| crystal | symmetry | theory | HSE06 rms displacement of Ti along one axis at 298 K [Å] | average vibrational frequency of Ti (HSE06) [cm⁻¹] |
|---|---|---|---|---|
| O7Si2Ti2 | C2/m | harmonic phonons in HSE06 (with PBEsol+U's Born charges) | 0.064 | 287 |
| GeO4Ti | Cmmm | harmonic phonons in HSE06 (as a correction to r2SCAN's) | 0.064 | 308 |
| ilmenite MgO3Ti | - | harmonic phonons in HSE06 (as a correction to r2SCAN's) | 0.061 | 337 |